We ran PBEsol on HfNbSi2O8 (I-4) and found that its crystal density is 6.663 g/cm3, its mean nearest-neighbour distance is 1.741 angstrom, its cell parameter a is 4.716 angstrom, its lattice constant c is 10.21 angstrom and its mean distance between the niobium site and the 8 closest atoms is 2.157 angstrom.
When NbWMo2Se8 (Pmm2) ((010) biaxial strain, ε∥ = +3%, ε⊥ = 0) is calculated with r2SCAN (remark: doubtful), the mean density of states in a window of roughly ±0.4 eV centred on EF is 0.255 states/eV per atom.
When Li2Al (Cmcm) is calculated with PBE, the compression modulus is 33 GPa.
When CdInAlO4 (R3m) (uniaxial strain ∥ [0001]: +1%) is calculated with PBE+D3 (remark: doubtful: the differences between the cells may be largely numerical noise or rounding), the hole conductivity effective mass (directional harmonic mean) is 2.847 mₑ.
When NdZn2Si2 (I4/mmm) is calculated with r2SCAN, the volume is 18 A^3/atom.
We ran PW91 on HfZrN2 (P4/mmm) and found that its volume is 12 A^3/atom.
We ran GW (G0W0 from PBE) on NaBeSb (P63/mmc) (under biaxial strain of -0.8% in the (0001) plane) and found that its calculated energy band gap is 1.4 eV.
When CrB-type CaSi (Cmcm) is calculated with TPSS, the mean density of states in a window of roughly ±0.2 eV centred on EF is 0.447 states/eV per atom.
When WVO4 (Cmmm) is calculated with PBEsol, the mean density of states in a window of roughly ±0.4 eV centred on EF is 0.538 states/eV per atom and the largest atomic spin magnetic moment is 1.133 μB.
We ran RPBE on TiTaMoCo9 (P4mm) (remark: doubtful: it includes the strain energy of another functional's geometry) and found that its E_f is -0.1 eV atom⁻¹.
We ran PBE on K2TaNbO6 (R3m) (under biaxial strain of +4.5% in the (0001) plane) and found that its average electron effective mass is 1.67 mₑ.
We ran HSE06@PBE on Ga4Se3S (P-6m2) and found that its calculated energy band gap is 1.5 eV.
We ran LDA on a two-dimensional crystal of BiSbIBr5 (isotropic in-plane strain of +0.75%) (remark: doubtful) and found that its electron affinity χ is 4.7 eV.
When PtPd2NiSi4 (Pm) (under biaxial strain of -1% in the (010) plane) is calculated with SevenNet-0 (machine-learned potential), the energy relative to the unstrained structure is 0.620 meV per atom and the average in-plane stress (σxx + σyy)/2 (tensile > 0) is -0.692 GPa.
We ran PET-OMat-S (machine-learned potential) on CoCu3 (R-3m) and found that its second-order elastic constant C44 is 48.41 GPa, its polycrystalline Poisson's ratio ν (Hill average) is 0.330, its polycrystalline longitudinal elastic wave velocity vl is 5.077 km s⁻¹, its transverse sound velocity vt of the polycrystalline aggregate is 2.557 km s⁻¹ and its elastic-constant Debye temperature TD is 377.7 K.
We ran PBEsol on rock-salt SnAs (Fm-3m) and found that its volume is 23 A^3/atom.